Simulation summary

monoclinic SiSe2 (silicon(IV) selenide) (P21/c, #14); r2SCAN+rVV10; electron effective mass m* 0.65 m0
Cu2MgTe2 (P-3m1); r2SCAN+rVV10; electron effective mass m* 0.21 m0
hexagonal In2P2Sr (P63/mmc, #194); r2SCAN+rVV10; electron effective mass m* 0.12 m0
Hg2As3Br (C2/c); r²SCAN; electron effective mass m* 0.35 m0
monoclinic AgNa2S3Sb (P21/m, #11); r²SCAN; electron effective mass m* 0.73 m0
cubic LaSe2Tl (Fd-3m, #227); r2SCAN+rVV10; electron effective mass m* 0.74 m0
ZnO (zinc monoxide); r²SCAN; electron effective mass m* 0.20 m0 [experiment: electron mass = 0.24 m_e (298 K)]
hexagonal KSbZn (P63/mmc, #194); r2SCAN+rVV10; electron effective mass m* 0.10 m0
orthorhombic CaO3Zn2 (Cmc21, #36); r²SCAN; electron effective mass m* 0.35 m0
tetragonal GaLaN2 (I-42d, #122); r²SCAN; electron effective mass m* 0.64 m0
triclinic BiBr4Te2 (P-1, #2); r2SCAN+rVV10; electron effective mass m* 2.01 m0
monoclinic GaGeNSr2 (P21/m, #11); r²SCAN; electron effective mass m* 0.56 m0
trigonal AsGa3S2 (P3m1, #156); r²SCAN; electron effective mass m* 0.20 m0
rhombohedral InS2Y (R-3m, #166); r2SCAN+rVV10; electron effective mass m* 0.98 m0
tetragonal LiGaSe2 (lithium gallium diselenide) (I4/mcm, #140); r²SCAN; electron effective mass m* 0.35 m0
tetragonal Ba2P4Si (I-42d, #122); r2SCAN+rVV10; electron effective mass m* 0.82 m0
dolomite-type C2CdMgO6; r²SCAN; electron effective mass m* 0.92 m0
Cs2TlAsI6 (R-3); r2SCAN+rVV10; electron effective mass m* 0.29 m0
orthorhombic AlOI (aluminum oxide iodide) (Pca21, #29); r²SCAN; electron effective mass m* 0.37 m0
MgAl2S4 (P63mc); r2SCAN+rVV10; electron effective mass m* 0.49 m0
rhombohedral As4Mn2Sr2Th (R-3m, #166); r²SCAN; electron effective mass m* 0.64 m0
CdCl2-type manganous chloride; r2SCAN+rVV10; electron effective mass m* 5.79 m0
Sr2GaTaO6 (I4/m); r2SCAN+rVV10; electron effective mass m* 1.54 m0
rhombohedral ZnBr2 (zinc(II) bromide) (R-3m, #166); r2SCAN+D4; electron effective mass m* 0.52 m0